Simulation summary

Task: estimate the harmonic transition-state theory on rev-vdW-DF2 result for the H-elimination step cyclo[C(CHCH)CHCHCHCH]* → cyclo[C(CHCH)CCHCHCH]* + H* on an Ir(211) slab (remark: this method missed its lab check on barriers).
Answer: log10 of the forward rate constant in s⁻¹ (200 °C) 6.3, log10 of the forward rate constant in s⁻¹ (300 °C) 7.5, log10 of the forward rate constant in s⁻¹ (400 °C) 8.4 and log10 of the backward rate constant in s⁻¹ (300 °C, per site at unit coverages) 3.8

Q: What does harmonic transition-state theory on r²SCAN+rVV10//rev-vdW-DF2 give for the reaction AlH(CH3)2* + ScI3* → AlH(CH3)2I* + ScI2* on Al/Sc-terminated Al3Sc(111) (remark: the same calculation in rev-vdW-DF2 missed its lab check on barriers; the saddle is only one stage's, and another may be higher; DFT didn't follow the whole path)?
A: The log10 of the forward rate constant in s⁻¹ (200 °C, per site at unit coverages) is 2.1, the log10 of the forward rate constant in s⁻¹ (300 °C, per site at unit coverages) is 4.1, the log10 of the forward rate constant in s⁻¹ (400 °C, per site at unit coverages) is 5.5 and the log10 of the backward rate constant in s⁻¹ (300 °C, per site at unit coverages) is 13.1.

Q: What does harmonic transition-state theory on RPBE//rev-vdW-DF2 give for the bond scission of adsorbed CH$_2$CHCC that gives CHCHCC* and H* on molybdenum (321)?
A: The log10 of the forward rate constant in s⁻¹ (200 °C) is 7.8, the log10 of the forward rate constant in s⁻¹ (300 °C) is 8.8, the log10 of the forward rate constant in s⁻¹ (400 °C) is 9.4 and the log10 of the backward rate constant in s⁻¹ (300 °C, per site at unit coverages) is 4.4.

Task: estimate the harmonic transition-state theory on optB88-vdW//rev-vdW-DF2 result for the reaction Ru(cymene)(chd)* → Ru(cyclo[C(C(CH3)2)CHCHC(CH3)CHCH])(chd)* + H* on Ru(0001) precovered with 3.8 NH per nm² (1.59 nm² cell, chd: 1,3-cyclohexadiene, cymene: p-cymene) (remark: the same calculation in rev-vdW-DF2 missed its lab check on clean surfaces' barriers; the barrier may be too high, as the path starts above the reactants' lowest state; may be too fast, as any rise to the separated fragments isn't counted).
Answer: log10 of the forward rate constant in s⁻¹ (200 °C) 5.7, log10 of the forward rate constant in s⁻¹ (300 °C) 7.0 and log10 of the forward rate constant in s⁻¹ (400 °C) 7.9